{"compound": "CGeSi5Sn", "space_group": "Pmm2", "system": "+6.75% [001]/[010] shear strain", "method": "GGA-PBEsol", "lowest optical phonon at the zone centre (negative if imaginary) [cm⁻¹]": 65.05}
{"compound": "CoFeGaTi", "space_group": "F-43m", "method": "vdW-DF2", "formation energy [eV/atom]": -0.39}
{"compound": "rutile-type ruthenium dioxide", "method": "revTPSS", "density of states within about 0.2 eV of the Fermi level [states/eV per atom]": 0.548}
{"compound": "B2MgS3Se", "space_group": "Cm", "system": "ε_biax = +0.75% in the (100) plane", "method": "PET-OMat-S+D3(BJ) (machine-learned potential)", "energy relative to the unstrained cell [meV/atom]": 0.679, "mean in-plane stress, positive in tension [GPa]": 0.849}